Computed values

When Zr2CB (space group Pmma, #51) is calculated with SevenNet-0 (machine-learned potential), the E_form is -0.6 eV/atom. We ran DFT (LDA) on Ra2SO (space group Imm2, #44) (remark: doubtful: it includes the strain energy of another functional's geometry) and found that its E_form is -2.2 eV/atom. We ran rev-vdW-DF2 on K2SiAs2 (space group Ibam) and found that its E_form is -0.5 eV/atom. We ran DFT (PBEsol) on ZnHgSSe (space group Cc, #9) and found that its E_form is -0.5 eV/atom. We ran DFT (r2SCAN) on Sn2Ge3C (space group Imm2, #44) and found that its E_form is 0.4 eV/atom. We ran PET-OMat-S (machine-learned potential) on Sn3SeTe2 (space group C2/c, #15) and found that its E_form is -0.3 eV/atom. When AuB4 (space group R-3m, #166) is calculated with hybrid DFT (HSE06), the E_form is 0.6 eV/atom. We ran r2SCAN+D3(BJ) on ScIn3Se4Te2 (space group Cm, #8) and found that its E_form is -0.9 eV/atom.